Within PBEsol, In2Ga2As3P (Fmm2) (biaxially strained by -1% in the (010) plane (tetragonal {100})) is found to have a lattice constant a of 8.113 Å, a b of 8.279 Å and a lattice parameter c of 11.58 Å. the copper indium gallium oxide Cu2InGaO4 (P-3m1) was studied in MACE-MPA-0 (machine-learned potential), where its elastic stiffness constant C44 equals 27.29 GPa. The (010) surface of Co2Ag2Al3 (Cm) (7.1 Å film) was studied in PBE, where its calculated energy band gap equals 0.00 eV. The (111) facet of purple plague (AuAl2) (Fm-3m) (film 13.9 angstroms in thickness) was studied in r2SCAN, where its electronic density of states near the Fermi level (within about 0.2 eV) equals 0.415 states/eV per atom.